First-principles data

| compound | system | functional | remark | result |
|---|---|---|---|---|
| w-aluminum nitride | Si-for-Al substitution adjacent to a Be-for-Al substitution (SiAl–BeAl), charge +1, spin 1/2, about Cs symmetry, nucleus: Be with 3 N at 1.70 to 1.78 Å, part of the defect, 2.59 Å from the atom with the most spin | HSE06 | - | net p spin on the atom (in its PAW sphere) -0.001 electrons |
| (101) surface of α-cristobalite SiO2 with 4.9 Q³ silanols per nm² | reaction Al-O-H* + AlMe3 → Al-O-AlMe2* + CH4 (next cycle's ligand exchange; following O-H* + AlMe3 → O-AlMe2* + CH4 and then O-AlMe2* + H2O → O-AlMe(OH)* + CH4 and then O-AlMe(OH)* + H2O → O-Al(OH)2* + CH4; the grafted Al is bonded to one O and one OH of the surface), 1.63 nm² cell | r²SCAN+rVV10 | the reference surface relaxed to a lower form; the starting fragment isn't quite the equation's | highest occupied level of the slab (after the step, with any gaseous product gone, relative to vacuum) -6.58 eV; lowest unoccupied level of the slab (after the step, with any gaseous product gone, relative to vacuum) -1.12 eV; change in the cell's outward dipole (after the step, with any gaseous product gone, from the surface before the step) 0.41 e Å |